Relaxed structures from a DFT study of interstitial Mg at the perfect screw dislocation in BN (F-43m)

They can include metastable forms and reference structures, such as a clean host or a free molecule. Learned potentials proposed many of the starting structures, and made any amorphous part.

The defect in the perfect supercell (B288MgN288, charge +2), relaxed in r2SCAN:
577
Lattice="13.2641 -12.5055 0 13.2641 12.5055 0 0 0 10.2107" pbc="T T T"
N 13.272 -10.937 0.001
B 14.748 -10.418 0.001
N 10.318 -8.855 0.001
N 14.742 -8.857 0
B 11.794 -8.332 0.001
B 16.213 -8.34 0.001
N 7.368 -6.772 0
N 11.792 -6.774 0
N 16.211 -6.775 0.001
B 8.843 -6.251 0
B 13.264 -6.252 0
B 17.676 -6.26 0.004
N 8.844 -4.692 0
N 13.263 -4.691 0
N 17.672 -4.689 0.005
B 5.9 -4.169 0
B 10.316 -4.171 0
B 14.73 -4.168 0.001
B 19.122 -4.167 0.026
N 5.9 -2.607 0
N 10.317 -2.61 0
N 14.73 -2.605 0.001
N 19.129 -2.597 0.016
N 23.6 -2.592 0.03
B 2.964 -2.082 0.002
B 7.374 -2.089 0
B 11.787 -2.089 0
B 16.191 -2.079 0.005
N 2.957 -0.52 0.001
N 7.373 -0.527 0
N 11.789 -0.526 0
N 16.201 -0.517 0.002
N 20.616 -0.494 0.016
N 25.067 -0.512 0.003
B 0.02 0.011 0.003
B 4.431 -0.003 0.001
B 8.845 -0.011 0.001
B 13.258 -0.003 0
B 17.666 0.013 0.007
B 22.094 0.037 0.026
N 4.426 1.56 0.001
N 8.845 1.553 0.001
N 13.261 1.56 0
N 17.677 1.571 0.002
N 22.102 1.577 0.005
B 5.898 2.074 0.001
B 10.318 2.067 0.002
B 14.732 2.084 0
B 19.146 2.102 0.005
B 23.584 2.098 0.004
N 5.896 3.64 0.001
N 10.319 3.632 0.004
N 14.735 3.648 0
N 19.154 3.655 0.001
B 7.367 4.146 0.003
B 11.794 4.151 0.004
B 16.209 4.172 0
B 20.629 4.177 0.001
N 7.366 5.718 0.003
N 11.794 5.721 0.005
N 16.211 5.734 0
B 8.843 6.209 0.015
B 13.274 6.247 0.003
B 17.687 6.256 0
N 8.838 7.794 0.03
N 13.276 7.817 0.005
N 17.689 7.817 0
B 10.325 8.332 0.012
B 14.756 8.339 0.004
N 14.754 9.903 0.004
B 11.832 10.437 0.015
B 20.58 -2.046 0.069
B 12.534 -10.414 1.277
N 12.53 -8.857 1.276
N 16.951 -8.859 1.277
B 9.579 -8.33 1.277
B 14.004 -8.336 1.277
N 9.58 -6.773 1.276
N 14.001 -6.774 1.276
N 18.42 -6.776 1.277
B 11.054 -6.252 1.276
B 15.47 -6.254 1.277
B 6.632 -6.249 1.276
N 6.634 -4.69 1.276
N 11.053 -4.692 1.276
N 15.468 -4.689 1.277
N 19.886 -4.688 1.282
B 8.108 -4.17 1.276
B 12.523 -4.17 1.276
B 16.929 -4.167 1.281
B 21.353 -4.168 1.304
N 3.693 -2.605 1.277
N 8.109 -2.609 1.276
N 12.524 -2.608 1.276
N 16.931 -2.601 1.28
N 21.359 -2.596 1.294
B 5.168 -2.086 1.277
B 9.581 -2.09 1.276
B 13.99 -2.085 1.277
B 18.39 -2.073 1.288
B 22.838 -2.067 1.304
N 0.747 -0.517 1.278
N 5.165 -0.523 1.277
N 9.581 -0.528 1.276
N 13.995 -0.522 1.276
N 18.407 -0.51 1.28
N 22.84 -0.51 1.282
B 2.224 0.003 1.277
B 6.638 -0.007 1.277
B 11.053 -0.009 1.277
B 15.462 0.004 1.277
B 19.874 0.027 1.288
B 24.325 0.014 1.281
N 2.217 1.564 1.277
N 6.636 1.557 1.277
N 11.054 1.554 1.277
N 15.468 1.566 1.276
N 19.885 1.579 1.28
N 24.319 1.568 1.277
B 3.691 2.082 1.277
B 8.108 2.07 1.277
B 12.526 2.076 1.277
B 16.938 2.093 1.277
B 21.361 2.103 1.281
N 8.107 3.638 1.278
N 12.527 3.642 1.278
N 16.944 3.653 1.276
N 21.366 3.655 1.277
B 9.581 4.147 1.28
B 5.158 4.16 1.277
B 14.001 4.165 1.277
B 18.417 4.178 1.277
N 9.581 5.719 1.281
N 14.002 5.732 1.277
N 18.421 5.736 1.276
B 6.623 6.242 1.281
B 11.057 6.241 1.279
B 15.479 6.254 1.277
N 11.052 7.818 1.275
N 15.48 7.818 1.278
B 12.54 8.339 1.279
B 16.958 8.339 1.277
N 12.54 9.905 1.281
B 14.022 10.427 1.28
N 13.269 -10.94 2.553
B 14.746 -10.419 2.553
N 10.317 -8.855 2.553
N 14.741 -8.858 2.553
B 11.792 -8.333 2.553
B 16.213 -8.339 2.553
N 7.368 -6.771 2.553
N 11.791 -6.775 2.553
N 16.211 -6.774 2.553
B 8.843 -6.25 2.553
B 13.262 -6.253 2.553
B 17.678 -6.256 2.553
N 8.844 -4.692 2.553
N 13.261 -4.691 2.553
N 17.676 -4.688 2.553
B 5.901 -4.169 2.553
B 10.316 -4.171 2.553
B 14.727 -4.168 2.553
B 19.138 -4.165 2.553
N 5.901 -2.607 2.553
N 10.317 -2.61 2.553
N 14.728 -2.605 2.553
N 19.143 -2.598 2.553
N 23.58 -2.599 2.553
B 2.962 -2.082 2.553
B 7.374 -2.089 2.553
B 11.787 -2.089 2.553
B 16.191 -2.079 2.553
B 20.613 -2.069 2.553
N 2.956 -0.52 2.553
N 7.373 -0.526 2.553
N 11.789 -0.527 2.553
N 16.2 -0.516 2.553
N 20.621 -0.507 2.553
N 25.058 -0.516 2.553
B 0.012 0.007 2.553
B 4.431 -0.002 2.553
B 8.845 -0.01 2.553
B 13.258 -0.004 2.553
B 17.666 0.013 2.553
B 22.097 0.02 2.553
N 4.427 1.561 2.553
N 8.845 1.555 2.553
N 13.261 1.56 2.553
N 17.675 1.572 2.553
N 22.102 1.573 2.553
B 5.899 2.076 2.553
B 10.318 2.07 2.553
B 14.732 2.085 2.553
B 19.146 2.102 2.553
B 23.581 2.095 2.553
N 5.897 3.643 2.553
N 10.318 3.637 2.553
N 14.735 3.648 2.553
N 19.153 3.657 2.553
B 7.368 4.155 2.553
B 11.791 4.158 2.553
B 16.209 4.172 2.553
B 20.628 4.179 2.553
N 7.367 5.727 2.553
N 11.79 5.73 2.553
N 16.211 5.734 2.553
B 8.839 6.238 2.553
B 13.269 6.25 2.553
B 17.687 6.256 2.553
N 8.838 7.815 2.553
N 13.266 7.818 2.553
N 17.689 7.817 2.553
B 10.316 8.338 2.553
B 14.749 8.339 2.553
N 14.749 9.903 2.553
B 11.803 10.431 2.553
B 12.534 -10.414 3.828
N 12.53 -8.857 3.829
N 16.951 -8.859 3.829
B 9.579 -8.33 3.828
B 14.004 -8.336 3.828
N 9.58 -6.773 3.829
N 14.001 -6.774 3.829
N 18.42 -6.776 3.828
B 11.054 -6.252 3.829
B 15.47 -6.254 3.828
B 6.632 -6.249 3.829
N 6.634 -4.69 3.829
N 11.053 -4.692 3.829
N 15.468 -4.689 3.828
N 19.886 -4.688 3.823
B 8.108 -4.17 3.829
B 12.523 -4.17 3.829
B 16.929 -4.167 3.824
B 21.353 -4.168 3.801
N 3.693 -2.605 3.828
N 8.109 -2.609 3.829
N 12.524 -2.608 3.829
N 16.931 -2.601 3.825
N 21.359 -2.596 3.811
B 5.168 -2.086 3.828
B 9.581 -2.09 3.829
B 13.99 -2.085 3.828
B 18.39 -2.073 3.818
B 22.838 -2.067 3.801
N 0.747 -0.517 3.828
N 5.165 -0.523 3.829
N 9.581 -0.528 3.829
N 13.995 -0.522 3.829
N 18.407 -0.51 3.825
N 22.84 -0.51 3.823
B 2.224 0.003 3.828
B 6.638 -0.007 3.829
B 11.053 -0.009 3.829
B 15.462 0.004 3.828
B 19.874 0.027 3.818
B 24.325 0.014 3.824
N 2.217 1.564 3.828
N 6.636 1.557 3.828
N 11.054 1.554 3.828
N 15.468 1.566 3.829
N 19.885 1.579 3.825
N 24.319 1.568 3.828
B 3.691 2.082 3.828
B 8.108 2.07 3.828
B 12.526 2.076 3.828
B 16.938 2.093 3.828
B 21.361 2.103 3.824
N 8.107 3.638 3.828
N 12.527 3.642 3.827
N 16.944 3.653 3.829
N 21.366 3.655 3.828
B 9.581 4.147 3.825
B 5.158 4.16 3.828
B 14.001 4.165 3.828
B 18.417 4.178 3.828
N 9.581 5.719 3.824
N 14.002 5.732 3.828
N 18.421 5.736 3.829
B 6.623 6.242 3.824
B 11.057 6.241 3.826
B 15.479 6.254 3.828
N 11.052 7.818 3.83
N 15.481 7.818 3.827
B 12.54 8.339 3.826
B 16.958 8.339 3.828
N 12.54 9.905 3.824
B 14.022 10.427 3.825
B 20.58 -2.046 5.037
N 13.272 -10.937 5.104
B 14.748 -10.418 5.104
N 10.318 -8.855 5.104
N 14.742 -8.857 5.105
B 11.794 -8.332 5.104
B 16.213 -8.34 5.104
N 7.368 -6.772 5.105
N 11.792 -6.774 5.105
N 16.211 -6.775 5.104
B 8.843 -6.251 5.105
B 13.264 -6.252 5.105
B 17.676 -6.26 5.101
N 8.844 -4.692 5.105
N 13.263 -4.691 5.105
N 17.672 -4.689 5.1
B 5.9 -4.169 5.105
B 10.316 -4.171 5.105
B 14.73 -4.168 5.104
B 19.121 -4.168 5.079
N 5.9 -2.607 5.105
N 10.317 -2.61 5.105
N 14.73 -2.605 5.104
N 19.129 -2.597 5.089
N 23.6 -2.592 5.075
B 2.964 -2.082 5.103
B 7.374 -2.089 5.105
B 11.787 -2.089 5.105
B 16.191 -2.079 5.1
N 2.957 -0.52 5.104
N 7.373 -0.527 5.105
N 11.789 -0.526 5.105
N 16.201 -0.517 5.104
N 20.616 -0.495 5.089
N 25.067 -0.512 5.102
B 0.02 0.011 5.102
B 4.431 -0.003 5.104
B 8.845 -0.011 5.105
B 13.258 -0.003 5.105
B 17.666 0.013 5.098
B 22.094 0.037 5.079
N 4.426 1.56 5.105
N 8.845 1.553 5.104
N 13.261 1.56 5.105
N 17.677 1.571 5.104
N 22.102 1.577 5.1
B 5.898 2.074 5.104
B 10.318 2.067 5.103
B 14.732 2.084 5.105
B 19.146 2.102 5.1
B 23.584 2.098 5.101
N 5.896 3.64 5.104
N 10.319 3.632 5.101
N 14.735 3.648 5.105
N 19.154 3.655 5.104
B 7.367 4.146 5.102
B 11.794 4.151 5.101
B 16.209 4.172 5.105
B 20.629 4.177 5.104
N 7.366 5.718 5.102
N 11.794 5.721 5.1
N 16.211 5.734 5.105
B 8.843 6.209 5.09
B 13.274 6.247 5.102
B 17.687 6.256 5.105
N 8.838 7.794 5.075
N 13.276 7.817 5.1
N 17.689 7.817 5.105
B 10.325 8.332 5.093
B 14.756 8.339 5.101
N 14.754 9.903 5.101
B 11.832 10.437 5.09
B 21.28 -4.292 6.239
B 22.931 -1.956 6.239
N 21.293 -2.55 6.264
B 12.541 -10.408 6.38
N 12.532 -8.854 6.381
N 16.95 -8.862 6.381
B 9.58 -8.331 6.381
B 14.006 -8.333 6.381
N 9.58 -6.774 6.382
N 14.003 -6.773 6.381
N 18.416 -6.785 6.38
B 6.632 -6.25 6.382
B 11.054 -6.252 6.381
B 15.472 -6.253 6.381
N 6.634 -4.691 6.382
N 11.054 -4.692 6.382
N 15.472 -4.689 6.381
N 19.863 -4.712 6.363
B 8.108 -4.171 6.382
B 12.524 -4.17 6.382
B 16.934 -4.167 6.377
N 3.693 -2.605 6.381
N 8.108 -2.61 6.382
N 12.525 -2.608 6.382
N 16.933 -2.602 6.377
B 5.167 -2.086 6.381
B 9.581 -2.091 6.382
B 13.992 -2.085 6.381
B 18.379 -2.069 6.361
N 0.752 -0.514 6.38
N 5.164 -0.524 6.381
N 9.581 -0.528 6.381
N 13.996 -0.522 6.381
N 18.408 -0.511 6.376
N 22.854 -0.481 6.363
B 2.227 0.004 6.38
B 6.637 -0.009 6.381
B 11.053 -0.009 6.381
B 15.464 0.004 6.38
B 19.867 0.036 6.361
B 24.352 0.036 6.375
N 2.219 1.565 6.381
N 6.635 1.554 6.381
N 11.054 1.554 6.381
N 15.469 1.565 6.381
N 19.886 1.578 6.377
N 24.326 1.576 6.38
B 3.691 2.08 6.381
B 8.107 2.066 6.38
B 12.526 2.075 6.381
B 16.939 2.091 6.38
B 21.363 2.099 6.377
N 8.106 3.631 6.38
N 12.527 3.641 6.381
N 16.944 3.651 6.382
N 21.368 3.651 6.382
B 9.584 4.134 6.375
B 5.154 4.152 6.38
B 14.002 4.164 6.381
B 18.418 4.176 6.381
N 9.585 5.699 6.372
N 14.002 5.731 6.381
N 18.421 5.734 6.382
B 6.612 6.21 6.375
B 11.068 6.21 6.371
B 15.48 6.253 6.381
N 11.085 7.794 6.366
N 15.482 7.818 6.38
B 12.573 8.338 6.371
B 16.959 8.339 6.381
N 12.56 9.907 6.372
B 14.035 10.429 6.375
N 13.277 -10.932 7.658
B 14.751 -10.415 7.658
N 10.318 -8.856 7.658
N 14.744 -8.855 7.658
B 11.795 -8.332 7.658
B 16.214 -8.34 7.658
N 7.368 -6.773 7.658
N 11.792 -6.774 7.658
N 16.213 -6.774 7.658
B 8.843 -6.252 7.658
B 13.264 -6.252 7.658
B 17.678 -6.262 7.658
N 8.844 -4.692 7.658
N 13.264 -4.691 7.658
N 17.683 -4.688 7.658
B 5.9 -4.169 7.658
B 10.317 -4.171 7.658
B 14.731 -4.168 7.658
B 19.135 -4.174 7.658
Mg 22.109 -3.127 7.658
N 5.9 -2.608 7.658
N 10.317 -2.61 7.658
N 14.732 -2.605 7.658
N 19.114 -2.593 7.658
N 23.724 -2.548 7.658
B 2.965 -2.082 7.658
B 7.373 -2.09 7.658
B 11.788 -2.089 7.658
B 16.194 -2.079 7.658
B 20.459 -1.96 7.658
N 2.957 -0.52 7.658
N 7.372 -0.527 7.658
N 11.789 -0.526 7.658
N 16.204 -0.518 7.658
N 20.606 -0.482 7.658
N 25.081 -0.496 7.658
B 0.03 0.021 7.658
B 4.431 -0.004 7.658
B 8.845 -0.011 7.658
B 13.259 -0.004 7.658
B 17.667 0.013 7.658
B 22.104 0.027 7.658
N 4.426 1.558 7.658
N 8.844 1.552 7.658
N 13.262 1.56 7.658
N 17.678 1.569 7.658
N 22.105 1.567 7.658
B 5.897 2.07 7.658
B 10.318 2.067 7.658
B 14.733 2.084 7.658
B 19.147 2.099 7.658
B 23.588 2.098 7.658
N 5.893 3.633 7.658
N 10.318 3.631 7.658
N 14.735 3.648 7.658
N 19.155 3.653 7.658
B 7.361 4.134 7.658
B 11.794 4.148 7.658
B 16.209 4.171 7.658
B 20.63 4.175 7.658
N 7.356 5.699 7.658
N 11.794 5.719 7.658
N 16.211 5.734 7.658
B 8.841 6.151 7.658
B 13.275 6.245 7.658
B 17.687 6.256 7.658
N 8.838 7.663 7.658
N 13.278 7.817 7.658
N 17.689 7.817 7.658
B 10.49 8.215 7.658
B 14.759 8.34 7.658
N 14.754 9.904 7.658
B 11.886 10.458 7.658
B 12.541 -10.408 8.935
N 12.532 -8.854 8.935
N 16.95 -8.862 8.935
B 9.58 -8.331 8.935
B 14.006 -8.333 8.935
N 9.58 -6.774 8.934
N 14.003 -6.773 8.934
N 18.416 -6.785 8.936
B 6.632 -6.25 8.934
B 11.054 -6.252 8.934
B 15.472 -6.253 8.935
N 6.634 -4.691 8.934
N 11.054 -4.692 8.934
N 15.472 -4.689 8.934
B 8.108 -4.171 8.934
B 12.524 -4.17 8.934
B 16.934 -4.167 8.938
N 3.693 -2.605 8.935
N 8.108 -2.61 8.934
N 12.525 -2.608 8.934
N 16.933 -2.601 8.939
B 5.167 -2.086 8.935
B 9.581 -2.091 8.934
B 13.992 -2.085 8.935
N 0.752 -0.514 8.936
N 5.164 -0.524 8.935
N 9.581 -0.528 8.934
N 13.996 -0.522 8.934
N 18.408 -0.511 8.94
B 2.227 0.004 8.935
B 6.637 -0.009 8.935
B 11.053 -0.009 8.934
B 15.464 0.004 8.935
B 24.352 0.036 8.941
N 2.219 1.565 8.935
N 6.635 1.554 8.935
N 11.054 1.554 8.935
N 15.469 1.565 8.934
N 19.886 1.578 8.939
N 24.326 1.576 8.936
B 3.691 2.08 8.935
B 8.107 2.066 8.935
B 12.526 2.075 8.935
B 16.939 2.091 8.935
B 21.363 2.099 8.938
N 8.106 3.631 8.936
N 12.527 3.641 8.935
N 16.944 3.651 8.934
N 21.368 3.651 8.934
B 9.584 4.134 8.941
B 5.154 4.152 8.935
B 14.002 4.164 8.935
B 18.418 4.176 8.935
N 9.585 5.699 8.944
N 14.002 5.731 8.935
N 18.421 5.734 8.934
B 6.612 6.21 8.941
B 11.068 6.21 8.945
B 15.48 6.253 8.935
N 11.085 7.794 8.95
N 15.482 7.818 8.935
B 12.573 8.338 8.945
B 16.959 8.339 8.935
N 12.56 9.907 8.944
B 14.035 10.429 8.941
N 19.863 -4.712 8.953
B 18.379 -2.069 8.955
N 22.854 -0.48 8.953
B 19.867 0.036 8.955
B 21.28 -4.293 9.077
N 21.294 -2.55 9.052
B 22.931 -1.956 9.077
